Q: What does r2SCAN give for CuHfVO5 (space group Pnma)?
A: The crystal density is 5.95 g/cc, the E_hull (compound itself excluded from the hull) is 75 meV/atom and the cohesion energy is 6.20 eV/atom.

Q: What does r2SCAN+U+rVV10 give for triclinic ZnNiSb2O5 (space group P1)?
A: The crystal density is 5.93 g/cc and the E_hull (compound itself excluded from the hull) is 63 meV/atom.

Q: What does r2SCAN give for monoclinic EuNi3N3 (space group C2/c)?
A: The crystal density is 7.57 g/cc, the cohesion energy is 4.58 eV/atom and the density of states at the Fermi level is 0.775 per eV per atom.

Task: estimate the r2SCAN+U result for triclinic LaMnRhO4 (space group P-1).
Answer: crystal density 7.16 g/cc, E_hull (compound itself excluded from the hull) 68 meV/atom and density of states at the Fermi level 0.19 per eV per atom

Q: What does r2SCAN give for hexagonal Sc6ReAs2 (space group P-62m)?
A: The crystal density is 5.47 g/cc, the E_hull (compound itself excluded from the hull) is -10 meV/atom, the cohesion energy is 4.95 eV/atom and the density of states at the Fermi level is 0.68 per eV per atom.

Q: What does r2SCAN+rVV10 give for orthorhombic Ta2SiO7 (space group Cmmm)?
A: The crystal density is 7.31 g/cc, the E_hull (compound itself excluded from the hull) is 197 meV/atom and the cohesion energy is 7.06 eV/atom.

Task: estimate the r2SCAN+rVV10 result for triclinic AlGeBi (space group P1).
Answer: crystal density 6.75 g/cc, E_hull (compound itself excluded from the hull) 55 meV/atom, cohesion energy 3.40 eV/atom and density of states at the Fermi level 0.21 per eV per atom

Experiment gives ZnO (P63mc) a density of 5.61 g/cm³ (theoretical density). Experiment gives ZnO (wurtzite, P63mc) a cohesive energy of 3.76 eV per atom.
Task: estimate the r2SCAN result for ZnO (space group P6222).
Answer: crystal density 6.37 g/cc, E_hull (compound itself excluded from the hull) 138 meV/atom and cohesion energy 3.63 eV/atom

Experiment gives Mo5Si3 (I4/mcm) a density of 8.24 g/cm³ (tetragonal).
Q: What does r2SCAN give for D8m Mo5Si3?
A: The crystal density is 8.23 g/cc, the E_hull (compound itself excluded from the hull) is -28 meV/atom, the cohesion energy is 5.67 eV/atom and the density of states at the Fermi level is 0.50 per eV per atom.

Q: What does r2SCAN give for rhombohedral Mn2CoNiAs2 (space group R3m)?
A: The crystal density is 7.24 g/cc, the cohesion energy is 3.92 eV/atom and the density of states at the Fermi level is 0.377 per eV per atom.

Task: estimate the r2SCAN+rVV10 result for monoclinic Ru2N2F3 (space group C2/c).
Answer: crystal density 6.19 g/cc, cohesion energy 4.81 eV/atom and density of states at the Fermi level 0.247 per eV per atom

Task: estimate the r2SCAN result for orthorhombic GdSc3O6 (space group P2_12_12_1).
Answer: crystal density 5.25 g/cc, E_hull (compound itself excluded from the hull) 33 meV/atom and cohesion energy 7.11 eV/atom

Q: What does r2SCAN give for HfGe3 (space group Pmma)?
A: The crystal density is 7.86 g/cc, the E_hull (compound itself excluded from the hull) is 210 meV/atom, the cohesion energy is 4.65 eV/atom and the density of states at the Fermi level is 0.34 per eV per atom.

Task: estimate the r2SCAN result for triclinic MgSc3GeN5 (space group P-1).
Answer: crystal density 4.51 g/cc, E_hull (compound itself excluded from the hull) 199 meV/atom and cohesion energy 5.56 eV/atom

Q: What does r2SCAN+U give for monoclinic CoPdZrO6 (space group P2/c)?
A: The crystal density is 5.76 g/cc and the E_hull (compound itself excluded from the hull) is 141 meV/atom.

Q: What does HSE06 give for triclinic Zr9VO20 (space group P1)?
A: The crystal density is 5.71 g/cc and the E_hull (compound itself excluded from the hull) is 50 meV/atom.